DFT results

formula & space group & system & method & remark & result & lab value \\
\hline
cubic LaTiO3 & No. 221 & at 16 GPa & SCAN & - & DOS near EF (about ±0.2 eV) 0.369 states/eV per atom & - \\
CuSb & P21/m & at 8 GPa & LDA & - & DOS near EF (about ±0.2 eV) 0.386 states/eV per atom; Fermi-surface average of vF 9.986 10⁵ m/s & - \\
Ru2CoNiAl4 & No. 99 & on the lattice of Ru2PtNiAl4 & HISS+SOC & - & DOS near EF (about ±0.2 eV) 0.213 states/eV per atom & - \\
Ti6Ga2C & No. 139 & on the lattice of V6Ga2C & r2SCAN & - & DOS near EF (about ±0.2 eV) 0.881 states/eV per atom & - \\
SiSe & No. 216 & - & vdW-DF & - & DOS near EF (about ±0.2 eV) 0.264 states/eV per atom; Fermi-surface average of vF 3.881 10⁵ m/s; total-energy difference E − E_Cmc21 615.2 meV/atom & - \\
V4N & No. 221 & -1% biaxial strain in the (110) plane & HSE06 & - & DOS near EF (about ±0.2 eV) 0.545 states/eV per atom; strain energy per atom -11.36 meV/atom; half-trace of the in-plane stress tensor (compression negative) 6.010 GPa & - \\
MgHfPtZn & No. 131 & - & WC & - & DOS near EF (about ±0.2 eV) 0.468 states/eV per atom & - \\
Ca3Ga4Pb2 & C2/m & - & PBEsol & - & DOS near EF (about ±0.2 eV) 0.317 states/eV per atom & - \\
A15 Ti3Ir & Pm-3n & -1% uniaxial strain along [001] & LDA & - & DOS near EF (about ±0.2 eV) 1.348 states/eV per atom; strain energy per atom 0.238 meV/atom; uniaxial tensile stress (negative in compression) -0.577 GPa & - \\
Sb3AsSeS2 & No. 8 & - & r2SCAN+rVV10 & doubtful & DOS near EF (about ±0.2 eV) 0.074 states/eV per atom & - \\
SrCoNi4 & No. 187 & on the lattice of SrPtNi4 & OFR2 & - & DOS near EF (about ±0.2 eV) 1.376 states/eV per atom; spin polarisation of the electronic states near the Fermi level -78.39 %; max. atomic spin moment ms 1.843 μB & - \\
SbBN2 & No. 11 & - & SOGGA & doubtful & DOS near EF (about ±0.2 eV) 0.095 states/eV per atom & - \\
CuZnSi2O6 & P3m1 & - & r2SCAN & - & DOS near EF (about ±0.2 eV) 0.167 states/eV per atom; spin polarisation of the electronic states near the Fermi level -96.20 %; max. atomic spin moment ms 0.656 μB & - \\
Ir3Ge & No. 221 & on the lattice of Ni3Ge & r2SCAN & - & DOS near EF (about ±0.2 eV) 0.761 states/eV per atom; Fermi-surface average of vF 3.568 10⁵ m/s; G_VRH 300.3 GPa; Hill Young's modulus EH 813.3 GPa; elastic tensor component C11 1155 GPa; elastic tensor component C12 814.7 GPa & - \\
CdHfRh4Zn2 & No. 123 & - & MS-PBEl & - & DOS near EF (about ±0.2 eV) 0.354 states/eV per atom & - \\
TiZn7 & No. 225 & - & WC & - & DOS near EF (about ±0.2 eV) 0.687 states/eV per atom & - \\
WAs & No. 129 & on the lattice of WSi & PBEsol & - & DOS near EF (about ±0.2 eV) 0.393 states/eV per atom; Fermi-surface average of vF 7.055 10⁵ m/s; polycrystalline Poisson's ratio ν (Hill average) 0.283; aggregate compressional wave velocity VP 6.031 km/s; S-wave velocity of the polycrystalline material 3.316 km/s; elastic Debye temperature θD 457.2 K & - \\
Ta2WS4Se2 & No. 156 & - & r2SCAN+D3(BJ) & - & DOS near EF (about ±0.2 eV) 0.571 states/eV per atom & - \\
BaCrF6 & No. 225 & on the lattice of SrCrF6 & SCAN+rVV10 & - & DOS near EF (about ±0.2 eV) 0.964 states/eV per atom; spin polarisation of the electronic states near the Fermi level 100 %; max. atomic spin moment ms 1.950 μB & - \\
MoNi2Zn & No. 123 & - & AM05 & - & DOS near EF (about ±0.2 eV) 0.689 states/eV per atom; Fermi-surface average of vF 3.704 10⁵ m/s & - \\
Pd4Co3Sn2 & No. 12 & - & r2SCAN & - & DOS near EF (about ±0.2 eV) 0.531 states/eV per atom; spin polarisation of the electronic states near the Fermi level -45.01 %; max. atomic spin moment ms 1.877 μB & - \\
MoRu2B4 & No. 71 & on the lattice of MoFe2B4 & LDA & - & DOS near EF (about ±0.2 eV) 0.492 states/eV per atom & - \\
Au2SnSb2 & No. 166 & +3% biaxial strain in the (0001) plane & r2SCAN+SOC & - & DOS near EF (about ±0.2 eV) 0.461 states/eV per atom & - \\
TiSi3NbC5 & No. 156 & - & SCAN & - & DOS near EF (about ±0.2 eV) 0.292 states/eV per atom & - \\
Hf2Si & No. 140 & +1.5% uniaxial strain along [100] & HSE06 & - & DOS near EF (about ±0.2 eV) 0.245 states/eV per atom & - \\
Ti3GeO & No. 221 & on the lattice of Ti3PbO & HSE06 & - & DOS near EF (about ±0.2 eV) 0.432 states/eV per atom; spin polarisation of the electronic states near the Fermi level 0.92 %; max. atomic spin moment ms 1.101 μB & - \\
CoNi & No. 51 & at 20 GPa & HSE12 & - & DOS near EF (about ±0.2 eV) 0.353 states/eV per atom; spin polarisation of the electronic states near the Fermi level -47.49 %; max. atomic spin moment ms 2.138 μB & CoNi (Fm-3m) at ambient pressure: ordered moment 1.8 μB (for Co, neutron diffraction) \\
Ti2VNi3 & No. 166 & - & LDA (VWN) & - & DOS near EF (about ±0.2 eV) 1.380 states/eV per atom & - \\
Sb2Al2NAs3 & P-4m2 & - & LAK & - & DOS near EF (about ±0.2 eV) 0.421 states/eV per atom & - \\
TiTaCo2Al4 & No. 25 & +1.5% biaxial strain in the (010) plane & vdW-DF-C09 & - & DOS near EF (about ±0.2 eV) 0.463 states/eV per atom & - \\
SrTiNiAs2 & No. 119 & - & LDA & - & DOS near EF (about ±0.2 eV) 0.222 states/eV per atom & - \\
Au2NbSe & R-3m & - & vdW-DF3-opt2 & - & DOS near EF (about ±0.2 eV) 0.676 states/eV per atom; Fermi-surface average of vF 3.779 10⁵ m/s & - \\